DFT-PBEsol gives Sr4GeSeCl2 (P2/m) a minimum optical phonon frequency ω_min at the Γ point (imaginary modes negative) of 50.23 cm^-1, a 589 nm reflectivity of 24.87 %, a refractive index at 589 nm of 2.565, a 589 nm extinction coefficient of 0.973, a refractive index at 193 nm of 1.932 and a 193 nm extinction coefficient of 1.081.
DFT-PBEsol predicts that Mn5In intermetallic (Cmmm) has a minimum optical phonon frequency ω_min at the Γ point (imaginary modes negative) of 143.7 cm^-1.
MACE-MPA-0 (machine-learned potential) gives HgVC4N4S4 (I-4) (remark: doubtful: it relaxed to a cell whose proportions differ from the given one's by over 8%) a minimum optical phonon frequency ω_min at the Γ point (imaginary modes negative) of 26.44 cm^-1.
MACE-MPA-0 (machine-learned potential) gives the chromium silver sulfide CrAg3S4 (P-43m) a minimum optical phonon frequency ω_min at the Γ point (imaginary modes negative) of 28.98 cm^-1.
PET-OMat-S (machine-learned potential) gives CsNaMnCl4Br2 (I-4m2) a minimum optical phonon frequency ω_min at the Γ point (imaginary modes negative) of -77.18 cm^-1.
PET-OMat-S (machine-learned potential) gives Nd2S2Te (I4/mmm) a minimum optical phonon frequency ω_min at the Γ point (imaginary modes negative) of -42.91 cm^-1.
DFT-PBEsol predicts that LiTiRhSn intermetallic (F-43m) has a minimum optical phonon frequency ω_min at the Γ point (imaginary modes negative) of 185.9 cm^-1, a mean electronic dielectric constant ε∞ of 20.87, an isotropically averaged refractive index n(λ → ∞) of 4.569 and a birefringence n∥ − n⊥ relative to the optic axis of 0.000.
HSE06+D3(BJ) gives C2H3AuClN (P2_1/m) a minimum optical phonon frequency ω_min at the Γ point (imaginary modes negative) of 24.29 cm^-1.
SevenNet-0 (machine-learned potential) predicts that NiO (Fm-3m) (+1.6% biaxial strain in the (001) plane, other dimensions held) (remark: not the ground state) has a minimum optical phonon frequency ω_min at the Γ point (imaginary modes negative) of 251.3 cm^-1.
rVV10 predicts that C5H8NO3PS (P2_1/c) has a minimum optical phonon frequency ω_min at the Γ point (imaginary modes negative) of 52.17 cm^-1.
SevenNet-0 (machine-learned potential) predicts that NbCu2CoAl2 intermetallic (Pmma) has a minimum optical phonon frequency ω_min at the Γ point (imaginary modes negative) of -44.84 cm^-1.
DFT-r2SCAN gives ZnInPTe (R3m) a minimum optical phonon frequency ω_min at the Γ point (imaginary modes negative) of 49.44 cm^-1.